First-principles data

| compound | space group | system | theory | remark | result |
|---|---|---|---|---|---|
| TiN | Fm-3m | B step (close-packed, with a triangular microfacet) on the Ti-ended (111) surface, unreconstructed, one layer high, from the vicinal (332) surface with terraces 13.8 Å wide, lowest-energy edge termination in PBEsol at midway chemical potentials, whose least coordinated atom is Ti with 3 neighbours, with 0.67 more N atoms per period than the crystal and its terraces would have | LDA on rescaled PBEsol geometries | the same calculation in r2SCAN+rVV10 missed its lab check; the unreconstructed terrace may be unstable against steps | step formation energy per period (chemical potentials midway between the pure elements' limits) -553 meV; step formation energy per length (chemical potentials midway between the pure elements' limits) -187.0 meV/Å; step formation energy per period (Ti-rich, at pure Ti's chemical potential) 899 meV; step formation energy per period (N-rich, at pure N's chemical potential) -2005 meV |
| Co | P6_3/mmc | step edge parallel to [0001] between (10-10) terraces, one-layer step derived from non-reconstructed vicinal (3-1-20), 6.1 Å terraces capped by a narrowly spaced plane pair, second most energetically favorable edge termination at the PBEsol level, its lowest-coordination site being Co with 5 nearest neighbors | PBEsol | the same calculation in r2SCAN+rVV10 missed its lab check | step formation energy per period 1116 meV; step formation energy per length 281.8 meV/Å |
| Rh | Fm-3m | step edge parallel to [1-12] between (110) terraces, non-reconstructed (13 11 -1) vicinal slab, 1 ML step height, 13.1 Å terrace width | PBEsol | the same calculation in r2SCAN+rVV10 missed its lab check; not converged with the slab's thickness or the k-mesh | step formation energy per period 288 meV; step formation energy per length 62.2 meV/Å |